Calculated properties

Crystal; System; Theory; Remark; Relative energy vs. the polar state [meV per 8-atom cell]
an NbOI2-type monolayer of NbOClBr (Cl above, Br below); in a form with no polar shift, on the polar form's lattice; DFT (LDA); not checked against measurements; 0.66